DFT results

Y3CoZn2 [P4/mmm] / SevenNet-0 (machine-learned potential) / average volume per atom: 21.5 Å^3/atom
Cu2MgGeSe4 [I-4] / DFT (PBEsol) / average volume per atom: 22.2 Å^3/atom
Mg2CdZn2Se5 [I-4m2] / HSE06 hybrid DFT / average volume per atom: 25.5 Å^3/atom
Er2Zr2O7 [C2/m] / rigid-ion Morse (force field) / average volume per atom: 16.5 Å^3/atom
Zr5TaGe4 [P4/m], -2% biaxial strain in the (001) plane / PET-OMAD-S (machine-learned potential) / average volume per atom: 18.0 Å^3/atom
C4H6N6Se3 [C2/c] / rVV10 / average volume per atom: 12.5 Å^3/atom
P13C2 [R-3m] / SCAN+rVV10 / average volume per atom: 17.4 Å^3/atom
SmS2 [Pbcm] / rVV10 / average volume per atom: 23.3 Å^3/atom